First-principles data

Compound  Space group  Case  Method  Remark  Surface energy [J/m²]
MgZn2O3  P-3m1, trigonal  (10-10) surface plane, t_film = 10.4 Å  rigid-ion Morse (force field)  -  2.81
HgAlSCl  P3m1, trigonal  (11-20) surface plane, t_film = 5.4 Å  MACE-MPA-0 (machine-learned potential)  -  0.12
Ir3Ni  Pmmm, orthorhombic  (110) surface plane, t_film = 4.4 Å  r²SCAN  -  2.40
LiNbOsSn  F-43m, cubic  (110) surface plane, t_film = 8.9 Å  GGA-PBEsol  -  2.15
Ca2ZrO4  Pbam, orthorhombic  (100) surface plane, t_film = 5.7 Å  rigid-ion Morse (force field)  -  1.66
ZnWO4  P21/c, monoclinic  (010) surface plane, t_film = 9.3 Å  r2SCAN+SOC  -  0.19
VCo4Al5  P4/mmm  (101) surface, 11.0 Å film  PET-OMat-S (machine-learned potential)  -  2.52
RuIrCo3  Imm2, orthorhombic  (010) surface plane, t_film = 5.3 Å  HSE  doubtful: it includes the strain energy of another functional's geometry  1.94
MoMnAs  F-43m, cubic  (110) surface plane, t_film = 11.9 Å  r2SCAN+rVV10  doubtful: it includes the strain energy of another functional's geometry  2.21
PbS2  Pa-3, cubic  (110) surface plane, t_film = 9.7 Å  mBEEF  doubtful: it includes the strain energy of another functional's geometry  0.25
NbVO5  P21/m, monoclinic  (010) surface plane, t_film = 9.2 Å  HSE  -  0.73
Ag7Al  I4/mmm, tetragonal  (100) surface plane, t_film = 6.1 Å  PET-OMat-S (machine-learned potential)  -  0.86